DFT results

formula & case & theory & result \\
\hline
gaseous TeO2Br2⁺ & doublet, cation of: dibromodioxotellurium & ωB97X-D3(BJ) & stockholder (Hirshfeld) charge on Te 0.85 e; lowest net atomic charge on O from Hirshfeld population analysis -0.25 e; maximum Hirshfeld atomic charge q_max(O) -0.03 e; lowest net atomic charge on Br from Hirshfeld population analysis 0.21 e; maximum Hirshfeld atomic charge q_max(Br) 0.22 e; Hirshfeld atomic spin population of tellurium 0.03 \\
gaseous TeH(OEt)⁺ & doublet, cation of: ethoxohydridotellurium & ωB97X-D3(BJ) & stockholder (Hirshfeld) charge on Te 0.80 e; net Hirshfeld charge on the single-atom hydrogen ligand of the central tellurium 0.07 e; q_Hirshfeld(OEt) 0.13 e; Hirshfeld atomic spin population of tellurium 0.75; Hirshfeld N_α − N_β for the terminal H on the central Te 0.01; Hirshfeld ρ_spin(OEt) 0.24 \\
gaseous TeMe(vinyl)⁺ & doublet, cation of: methyl(vinyl)tellurium & ωB97X-D3(BJ) & stockholder (Hirshfeld) charge on Te 0.65 e; Hirshfeld fragment charge of the CH3 ligand 0.15 e; vinyl group Hirshfeld charge 0.20 e; Hirshfeld atomic spin population of tellurium 0.76; CH3 spin population (Hirshfeld) 0.05; Hirshfeld spin on the vinyl (C2H3) fragment 0.20 \\
gaseous TeO(OH)2⁺ & doublet, cation of: dihydroxooxotellurium & ωB97X-D3(BJ) & stockholder (Hirshfeld) charge on Te 1.04 e; net Hirshfeld charge on the single-atom oxygen ligand of the central tellurium -0.07 e; lowest charge on any coordinated OH group from Hirshfeld population analysis 0.01 e; highest net Hirshfeld charge of any hydroxido ligand 0.02 e; Hirshfeld atomic spin population of tellurium 0.04; Hirshfeld N_α − N_β for the terminal O on the central Te 0.92 \\
gaseous TeCl(SH)⁻ & doublet, anion of: chloro(sulfanyl)tellurium & ωB97X-D3(BJ) & stockholder (Hirshfeld) charge on Te -0.13 e; stockholder (Hirshfeld) charge on Cl -0.56 e; hydrosulphide ligand charge (Hirshfeld) -0.31 e; Hirshfeld atomic spin population of tellurium 0.76; Hirshfeld atomic spin population of chlorine 0.09; Hirshfeld spin population on the sulfanyl ligand 0.14 \\
gaseous Te(SiH3) & name: (silyl)tellurium & ωB97X-D3(BJ) & stockholder (Hirshfeld) charge on Te -0.03 e; net charge on the silyl ligand from Hirshfeld analysis 0.03 e; Hirshfeld atomic spin population of tellurium 0.93; Hirshfeld spin population on the SiH₃ ligand 0.07 \\
gaseous TeH(NHMe)⁻ & doublet, in loosely held pieces, anion of: hydrido(methylamido)tellurium & ωB97X-D3(BJ) & stockholder (Hirshfeld) charge on Te -0.77 e; Hirshfeld atomic spin population of tellurium 0.00 \\
gaseous TeO2F2 & name: difluorodioxotellurium & ωB97X-D3(BJ) & stockholder (Hirshfeld) charge on Te 0.98 e; Hirshfeld (stockholder) charge of each O atom -0.33 e; Hirshfeld (stockholder) charge of each F atom -0.15 e \\